DFT results

Task: estimate the r2SCAN+rVV10 result for a C atom (bonded to 3 H and C) of intact adsorbed EtNH2 on amorphous Al₂O₃ surface at a coverage of 7.2 OH per nm² (adsorbed at an areal density of 0.90/nm²) (remark: one small patch, and a learned potential made the glass; the surface is metastable, as it has a lower form).
Answer: C–H bond length 1.09 Å, interatomic distance between bonded C atoms 1.52 Å and vertical position with respect to the top non-H surface atom prior to adsorption 2.0 Å

Task: estimate the r2SCAN+rVV10 result for a C atom (in C5H7CuO2; bonded to H and 2 C, and to 2 W of the surface) of the adsorbed product of the step Cu(acac)2 → Cu(acac)* + acac* on clean W(110) (adsorbed at an areal density of 0.88/nm²) (remark: the product may have lower forms).
Answer: C–H bond length 1.14 Å, minimum C–C bond length 1.48 Å, maximum bond distance r_max(C–C) 1.56 Å, shortest C–W bond length to the surface 2.35 Å, longest C–W bond length to the surface 2.48 Å and vertical position with respect to the top non-H surface atom prior to adsorption 1.9 Å

Q: What does r2SCAN+rVV10 give for a C atom (bonded to 3 H and C; C-C 1.53 Å) of intact adsorbed ZnEt2 on 0.25 ML O(hcp)/Ru(0001)-(2×2) (adsorbed at an areal density of 0.57/nm²) (remark: at best metastable, as a reacted form is lower)?
A: The C–H bond length is 1.09 Å and the vertical position with respect to the top non-H surface atom prior to adsorption is 2.5 Å.

Q: What does r2SCAN+rVV10 give for a C atom (in C4H10N; bonded to 2 H, N and C; one of 2 alike) of reacted SiH2(NEt2)2 (split into C4H12NSi (on Si) and C4H10N (on Si)) on bare Si(100) p(2×2) surface with tilted dimers (adsorbed at an areal density of 0.42/nm²) (remark: other products may be lower)?
A: The C–H bond length is 1.10 Å, the C–N bond length is 1.46 Å, the interatomic distance between bonded C atoms is 1.52 Å and the vertical position with respect to the top non-H surface atom prior to adsorption is 2.6 Å.